An O atom (neighbours Zn at 1.91 Å (which has 3 O), In at 2.06 Å (4 O), In at 2.29 Å (6 O); 1.98 Å from the defect) with the most spin in its sphere at an O vacancy with one H 3.8 Å away (charge 0; as H on metal; the missing O was bonded to 1 In and 2 Zn; the metals nearest to the vacant site are Zn at 1.8 Å, In at 1.9 Å, Zn at 2.1 Å, Zn at 2.5 Å and Zn at 3.2 Å) in underdense amorphous InGaZnO4 of density 5.24 g/cm³ was studied in LAK on r²SCAN geometries (remark: a learned potential made the glass; this form is never the stable one in HSE06), where its net s spin on the atom (in its PAW sphere) equals 0.008 electrons and its net p spin on the atom (in its PAW sphere) equals 0.127 electrons. Within LAK on r²SCAN geometries, an In atom (neighbours O at 2.09, 2.19, 2.26 and 2.30 Å; nearest metal Zn at 2.90 Å; 1.79 Å from the defect) with the most spin in its sphere at an O vacancy with one H 2.4 Å away (charge 0; as H on metal; the missing O was bonded to 2 In and 2 Zn; the metals nearest to the vacant site are In at 1.8 Å, In at 2.0 Å, In at 2.5 Å, Zn at 2.5 Å and Zn at 2.8 Å) in a-InGaZnO (In:Ga:Zn = 5:1:6) (remark: a learned potential made the glass; it may ionize in a larger cell; this form is never the stable one in HSE06) is found to have a net s spin on the atom (in its PAW sphere) of 0.089 electrons, a net p spin on the atom (in its PAW sphere) of 0.064 electrons and a net d spin on the atom (in its PAW sphere) of 0.008 electrons. Within LAK on r²SCAN geometries, an O atom (neighbours Ga at 1.87 Å (which has 4 O), Ga at 1.89 Å (3 O), Ga at 1.92 Å (5 O); 3.05 Å from the defect) at an O vacancy with one H 2.5 Å away (charge 0; as H on metal; the missing O was bonded to 1 In and 3 Ga; the metals nearest to the vacant site are Ga at 1.8 Å, Ga at 2.0 Å, Ga at 2.3 Å, In at 2.6 Å and Ga at 3.2 Å) in In-Ga-O in the amorphous phase (In:Ga at. ratio 1:2) (remark: a learned potential made the glass; this form is never the stable one in HSE06) is found to have a net s spin on the atom (in its PAW sphere) of 0.005 electrons and a net p spin on the atom (in its PAW sphere) of 0.042 electrons. Within r2SCAN meta-GGA, an O atom (neighbours Ga at 1.82 Å (which has 3 O), Zn at 1.97 Å (5 O), Zn at 2.04 Å (4 O); 2.98 Å from the defect) at an O vacancy holding one H (charge 0; as H on metal; the missing O was bonded to 1 Ga and 2 Zn; nearest metals Zn at 1.2 Å, Ga at 1.7 Å, Zn at 2.5 Å, Zn at 3.3 Å and Ga at 3.4 Å) in amorphous Ga-Zn oxide (Ga:Zn = 1:2) (remark: a learned potential made the glass; it may ionize in a larger cell; this form is never the stable one in HSE06) is found to have a net s spin on the atom (in its PAW sphere) of 0.006 electrons and a net p spin on the atom (in its PAW sphere) of 0.058 electrons.